ε-iron, beryllium substitutional, 1 out of 36; GGA-PBEsol (remark: doubtful: it relaxed to a cell whose proportions differ from the given one's by over 8%); density of states within about 0.4 eV of the Fermi level 1.208 states/eV per atom; spin polarisation near the Fermi level 1.64 %; net spin moment of the cell 3.004 μB; largest spin moment on one atom 0.939 μB
TiCu4ZnAl2 [P4/mmm, no. 123], zinc-site lithium, 1 out of 4; r²SCAN; density of states within about 0.4 eV of the Fermi level 0.366 states/eV per atom
RhCo [P3m1, no. 156], rhodium-site silver (site 5 of 7), doped with 14.3% silver; LDA; density of states within about 0.4 eV of the Fermi level 1.313 states/eV per atom; spin polarisation near the Fermi level -14.82 %; net spin moment of the cell 12.87 μB; largest spin moment on one atom 1.774 μB
UGeTe [I4/mmm]; mBEEF; density of states within about 0.4 eV of the Fermi level 1.941 states/eV per atom; spin polarisation near the Fermi level 84.01 %; largest spin moment on one atom 2.048 μB; vs observed: ordered moment = 1.5 μB (UGeTe type, for U)
TaMo3CN3 [P3m1, no. 156], neutral carbon vacancy, cell size N_atoms = 32; r²SCAN; density of states within about 0.4 eV of the Fermi level 0.406 states/eV per atom
RhCoNiAl3 [P3m1], In substituting for Al (next to 6 Al, 3 Co, 2 Ni and 3 Rh), 11.1% In; GGA-PBEsol; density of states within about 0.4 eV of the Fermi level 0.568 states/eV per atom; spin polarisation near the Fermi level -0.18 %; net spin moment of the cell 1.83 μB; largest spin moment on one atom 0.402 μB
RuZnSn4 [I4/mcm, no. 140], neutral zinc vacancy, cell size N_atoms = 24; r²SCAN (remark: doubtful); density of states within about 0.4 eV of the Fermi level 0.231 states/eV per atom
SrRhGeSi2 [I4mm, no. 107]; r2SCAN+rVV10; density of states within about 0.4 eV of the Fermi level 0.360 states/eV per atom
PtNi2Ga [I-4m2]; r2SCAN+rVV10; density of states within about 0.4 eV of the Fermi level 1.133 states/eV per atom
Ba3LaTe4 [Cmmm, no. 65], barium-site calcium (site 1 of 2), 1 out of 12; vdW-DF-cx; density of states within about 0.4 eV of the Fermi level 0.467 states/eV per atom
V2Mo7 [P-3m1], neutral Mo-on-V antisite, 36-atom cell; HSE; density of states within about 0.4 eV of the Fermi level 0.419 states/eV per atom
Sr2NiSi3 [Pmm2], Fe substituting for Ni, 1 in 4; r²SCAN; density of states within about 0.4 eV of the Fermi level 0.371 states/eV per atom; spin polarisation near the Fermi level -0.16 %; net spin moment of the cell 2.378 μB; largest spin moment on one atom 2.619 μB
ScCuZnAl [F-43m, no. 216]; r²SCAN; density of states within about 0.4 eV of the Fermi level 0.281 states/eV per atom
Y5Ir2Ga [Fmmm], Hg substituting for Ga, 1 in 4; BEEF-vdW; density of states within about 0.4 eV of the Fermi level 0.944 states/eV per atom
Hf2VN3 [P-3m1, no. 164], vanadium-site titanium, 1 out of 4; GGA-PBEsol (remark: doubtful); density of states within about 0.4 eV of the Fermi level 0.444 states/eV per atom
Co6NiAgCu4 [Cm]; GGA-PBEsol; density of states within about 0.4 eV of the Fermi level 1.015 states/eV per atom; spin polarisation near the Fermi level -67.35 %; shear modulus (Hill average) 76.65 GPa; Young's modulus (Hill average) 202.8 GPa; highest zone-centre vibration of the computed cell 294.8 cm⁻¹; largest spin moment on one atom 1.685 μB
SmCoSb2 [P4/nmm]; GGA-PBEsol; density of states within about 0.4 eV of the Fermi level 2.355 states/eV per atom; spin polarisation near the Fermi level 73.81 %; largest spin moment on one atom 5.549 μB
Fe4Rh4Ni5 [P-1, no. 2], neutral nickel-on-rhodium antisite defect, cell size N_atoms = 26; r2SCAN+rVV10; density of states within about 0.4 eV of the Fermi level 0.672 states/eV per atom; spin polarisation near the Fermi level -42.48 %; net spin moment of the cell 39.16 μB; largest spin moment on one atom 3.274 μB
MgPtCuIn [F-43m, no. 216]; r²SCAN; density of states within about 0.4 eV of the Fermi level 0.298 states/eV per atom
Hf3Ti7Ga3Sb3 [P-62m], In substituting for Sb, 1 in 6; r2SCAN+SOC; density of states within about 0.4 eV of the Fermi level 0.690 states/eV per atom
YHg3 [P6_3/mmc, no. 194], mercury-site gold, 1 out of 18; r²SCAN; density of states within about 0.4 eV of the Fermi level 0.497 states/eV per atom
Sr2Mg5In3 [P-4m2, no. 115], neutral magnesium vacancy (site 4 of 4), cell size N_atoms = 30; SG4; density of states within about 0.4 eV of the Fermi level 0.506 states/eV per atom
TaNb2MoSe8 [Pmm2, no. 25]; rev-vdW-DF2; density of states within about 0.4 eV of the Fermi level 0.647 states/eV per atom
CaNiSi3 [I4mm], neutral Si vacancy (5-fold site), 25-atom cell; r²SCAN; density of states within about 0.4 eV of the Fermi level 0.264 states/eV per atom
ordered Ge2.5Si2.5C [P1, no. 1]; r²SCAN; density of states within about 0.4 eV of the Fermi level 0.110 states/eV per atom
MgZr2Sn [I4/mmm, no. 139], neutral magnesium-on-tin antisite defect, cell size N_atoms = 36; r²SCAN; density of states within about 0.4 eV of the Fermi level 0.695 states/eV per atom
Hf3Fe2Ni [P4/mmm, no. 123]; r²SCAN; density of states within about 0.4 eV of the Fermi level 0.691 states/eV per atom
rhombohedral B13C2, boron-site nitrogen (next to 6 B), doped with 1.92% nitrogen; LDA; density of states within about 0.4 eV of the Fermi level 0.143 states/eV per atom
BaMgAu [P31m]; r²SCAN; density of states within about 0.4 eV of the Fermi level 0.652 states/eV per atom
ScCoCuSn [F-43m, no. 216], neutral cobalt-on-scandium antisite defect, cell size N_atoms = 32; r²SCAN; density of states within about 0.4 eV of the Fermi level 0.532 states/eV per atom; spin polarisation near the Fermi level -46.69 %; net spin moment of the cell 12.36 μB; largest spin moment on one atom 1.881 μB
Zr4SnC2Sb [P-6m2]; GGA-PBEsol; density of states within about 0.4 eV of the Fermi level 0.415 states/eV per atom
Ca2CoPt3Si4 [P-4m2, no. 115], neutral cobalt-on-platinum antisite defect (5-fold site), cell size N_atoms = 30; GGA-PBEsol; density of states within about 0.4 eV of the Fermi level 0.514 states/eV per atom; spin polarisation near the Fermi level 4.57 %; largest spin moment on one atom 0.428 μB